According to derived from Boltzmann transport at a constant relaxation time (r2SCAN's bands fitted to HSE06's, with spin-orbit coupling), and from Boltzmann transport with scattering in proportion to the density of states (r2SCAN's bands fitted to HSE06's, with spin-orbit coupling), O1 Pb1 Ra3 (space group P6_3/mmc, no. 194) (temperature: 300, bands: hse06) has an undoped Seebeck coefficient at 300 K on which both scattering models agree of 0.0 μV/K. According to derived from Boltzmann transport at a constant relaxation time (r2SCAN's bands fitted to HSE06's, with spin-orbit coupling), and from Boltzmann transport with scattering in proportion to the density of states (r2SCAN's bands fitted to HSE06's, with spin-orbit coupling), Al2 As2 Si5 (space group P3m1, no. 156) has an undoped Seebeck coefficient at 300 K on which both scattering models agree of -203 μV/K. According to derived from Boltzmann transport at a constant relaxation time (r2SCAN's bands fitted to HSE06's, with spin-orbit coupling), and from Boltzmann transport with scattering in proportion to the density of states (r2SCAN's bands fitted to HSE06's, with spin-orbit coupling), Ag2 Ba1 Ge1 Te4 (space group I222, no. 23) has an undoped Seebeck coefficient at 300 K on which both scattering models agree of 10 μV/K. According to derived from Boltzmann transport at a constant relaxation time (r2SCAN's bands fitted to HSE06's, with spin-orbit coupling), and from Boltzmann transport with scattering in proportion to the density of states (r2SCAN's bands fitted to HSE06's, with spin-orbit coupling), TiMoTeSeS2 (space group P-3m1) (temperature: 300, bands: hse06) has an undoped Seebeck coefficient at 300 K on which both scattering models agree of -7 μV/K. According to derived from Boltzmann transport at a constant relaxation time (r2SCAN's bands fitted to HSE06's, with spin-orbit coupling), and from Boltzmann transport with scattering in proportion to the density of states (r2SCAN's bands fitted to HSE06's, with spin-orbit coupling), Hf1 Mo1 Se3 Te1 (space group P-3m1, no. 164) (temperature: 300, bands: hse06) has an undoped Seebeck coefficient at 300 K on which both scattering models agree of 0.0 μV/K. According to derived from Boltzmann transport at a constant relaxation time (r2SCAN's bands fitted to HSE06's, with spin-orbit coupling), and from Boltzmann transport with scattering in proportion to the density of states (r2SCAN's bands fitted to HSE06's, with spin-orbit coupling), Ba2Sr4Ge3N4 (space group Ccce) (temperature: 300, bands: hse06) has an undoped Seebeck coefficient at 300 K on which both scattering models agree of 154 μV/K. According to derived from Boltzmann transport at a constant relaxation time (r2SCAN's bands fitted to HSE06's, with spin-orbit coupling), and from Boltzmann transport with scattering in proportion to the density of states (r2SCAN's bands fitted to HSE06's, with spin-orbit coupling), WC-type HfS has an undoped Seebeck coefficient at 300 K on which both scattering models agree of 38 μV/K. According to derived from Boltzmann transport at a constant relaxation time (r2SCAN's bands fitted to HSE06's, with spin-orbit coupling), and from Boltzmann transport with scattering in proportion to the density of states (r2SCAN's bands fitted to HSE06's, with spin-orbit coupling), Ag3 Sb1 Te4 (space group I-42m, no. 121) (temperature: 300, bands: hse06) has an undoped Seebeck coefficient at 300 K on which both scattering models agree of -32 μV/K. At the derived from Boltzmann transport at a constant relaxation time (r2SCAN's bands fitted to HSE06's, with spin-orbit coupling), and from Boltzmann transport with scattering in proportion to the density of states (r2SCAN's bands fitted to HSE06's, with spin-orbit coupling) level, La2GeTe (space group R-3m) shows an undoped Seebeck coefficient at 300 K on which both scattering models agree of -19 μV/K.